{"formula": "zinc-blende magnesium selenide", "case": "substitutional Bi impurity at the Se site (Bi(Se)), substitution level 1/27", "xc": "DFT-r2SCAN", "a-axis length [Å]": 5.974, "⟨dNN⟩ (dopant site, 4-fold coordination) [Å]": 2.806, "volume change per atom [%]": 1.372}
{"formula": "Y2C3N6", "sg": "C2/m, monoclinic", "xc": "SevenNet-0 (machine-learned potential)", "B0 [GPa]": 105}